First-principles data

crystal  space group  system  theory  remark  result
V9S8  P1  neutral V vacancy (site 5 of 9), 34-atom cell, V-rich  r2SCAN meta-GGA  -  defect formation energy 1.82 eV
Pd2Ag7  P-31m  (0001) surface, 6.9 Å film  r2SCAN meta-GGA  -  average nearest-neighbor distance 2.834 Å; separation of the film's two opposite outermost atomic planes 4.606 Å; minimum nearest-neighbour distance 2.833 Å
Co5Ag3  Cmmm  -  DFT (PBEsol)  -  bulk modulus B0 178 GPa
Ca4PBr5  C2/m, #12  (010) surface, 6.2 Å thick film  DFT-LDA  doubtful: it includes the strain energy of another functional's geometry  γ_surf 0.68 J/m2